Calculated properties

Crystal  Space group  System  Theory  Remark  Result
tetragonal AgIn₃As₂Se₂  P4̄m2  -  r2SCAN+rVV10  doubtful: it includes the strain energy of another functional's geometry  E_form -0.42 eV/atom
tetragonal Hf₄Ni  I4/mmm  -  PET-OMat-S (machine-learned potential)  -  E_form -0.16 eV/atom
tetragonal Fe₂RbSe₂  I4/mmm  -  DFT (r2SCAN)  doubtful: it includes the strain energy of another functional's geometry  E_form -0.62 eV/atom
orthorhombic PbSn₂S₂Te  Cmc2₁  -  DFT (PBEsol)  -  volume 29.0 A^3/atom
orthorhombic Hf₂MnNi₂  Immm  -  DFT (PBEsol)  -  density of states within about 0.4 eV of the Fermi energy 1.060 states/eV per atom; electron spin polarization in an energy window around E_F -6.66 %; maximum local spin moment 2.404 μB
trigonal Hf₃Zr₃Ge₂N  P31m  superlattice, 1/1 stacking  DFT (PBEsol)  -  volume 19.5 A^3/atom
hexagonal KScO₂  P6₃/mmc  -  DFT (LDA)  -  volume 12.8 A^3/atom
NaAgCd2In2S6  Pc  2 + 2 superlattice  DFT (r2SCAN)  -  volume 25.6 A^3/atom
LaYAl2O6  P4/mmm  1 + 1 superlattice  DFT (LDA)  -  m_e* 0.48 m0
Mn2FeIr2CoGa2  P-4m2  -  r2SCAN+rVV10  -  magnetic moment 1.40 μB per atom
tetragonal ZrRu₂Ge₂  I4/mmm  -  rMS-RPBEl  -  density of states within about 0.4 eV of the Fermi energy 0.434 states/eV per atom
tetragonal NbRu₂Zn  P4/mmm  -  PET-MAD-S 1.6 (machine-learned potential)  -  volume 14.6 A^3/atom
Te₂Se  -  sheet, 2L, θ = 180°, Te atop Te  rVV10  -  interlayer binding energy E_b of the two sheets 0.414 J/m²
triclinic Pd₆CuAuIn₂  P1̄  superlattice, 2/2 stacking  hybrid DFT (HSE06)  -  volume 15.9 A^3/atom
Ni₂SnTe₂  -  sheet, 2L, θ = 180°, Te atop Te  DFT (LDA)  -  density of states within about 0.2 eV of the Fermi energy 0.639 states/eV per atom; interlayer binding energy E_b of the two sheets 0.255 J/m²
triclinic AsPTe₂S₄  P1  superlattice, 2/2 stacking  DFT (PBEsol)  -  volume 28.4 A^3/atom